Computed values

With DFT (r2SCAN), we obtain for SnPbCSi (space group Pmm2) (3 + 3 superlattice) a mean distance from Pb to its 4 nearest neighbours of 2.495 Å.
Calculations on orthorhombic SnPbGeSi (space group Pmm2, orthorhombic) (3:3 superlattice) with DFT (PBEsol) yield a mean distance from Pb to its 4 nearest neighbours of 2.687 Å.